First-principles data

hexagonal WTe2 (tungsten(IV) telluride) (P-6m2, no. 187), freestanding sheet, layer number N = 1 by GAM → electron affinity 3.39 eV
orthorhombic ordered Hg0.2Zn0.8S0.6Se0.4 (100) (Imm2, no. 44), 3.9 Å thick layer by DFT-r2SCAN → electron affinity 3.64 eV
Ga3Al2As5 (I-4m2), (100) surface, 6.0 Å film by DFT-PBEsol → electron affinity 4.99 eV
orthorhombic CoPTe (100) (Pca2_1, no. 29), 11.6 Å thick layer by mBEEF → electron affinity 4.77 eV